Simulation summary

Within ωB97M-V//ωB97X-D3(BJ), the gas-phase reaction MoO2Br2 + SiCl(OSiH3)3 → MoO2BrCl + SiBr(OSiH3)3 (second reactant: a molecular model of a chloride; surface modeled: silica) (remark: not checked against measurements) is found to have a ΔrG(100 °C, 1 bar) of 9.7 kJ mol⁻¹, a ΔrG(200 °C, 1 bar) of 9.2 kJ mol⁻¹, a ΔrG(300 °C, 1 bar) of 8.6 kJ mol⁻¹ and a ΔrG(400 °C, 1 bar) of 8.0 kJ mol⁻¹.

Within ωB97M-V//ωB97X-D3(BJ), the gas-phase addition WOF4 + CH3OH → W(CH3O)(OH)F4 (remark: not checked against measurements) is found to have a ΔrG(100 °C, 1 bar) of 4.5 kJ mol⁻¹, a ΔrG(200 °C, 1 bar) of 20.3 kJ mol⁻¹ and a ΔrG(300 °C, 1 bar) of 35.8 kJ mol⁻¹.

the gas-phase reaction SiCl3(CH2CH2CH3) + Si(CH3)(OSiH3)3 → SiCl2(CH3)(CH2CH2CH3) + SiCl(OSiH3)3 (second reactant: a molecular model of a methyl; surface modeled: a low-k organosilicate) was studied in ωB97M-V//ωB97X-D3(BJ) (remark: not checked against measurements), where its ΔrG(100 °C, 1 bar) equals -10.8 kJ mol⁻¹, its ΔrG(200 °C, 1 bar) equals -11.5 kJ mol⁻¹, its ΔrG(300 °C, 1 bar) equals -12.1 kJ mol⁻¹ and its ΔrG(400 °C, 1 bar) equals -12.6 kJ mol⁻¹.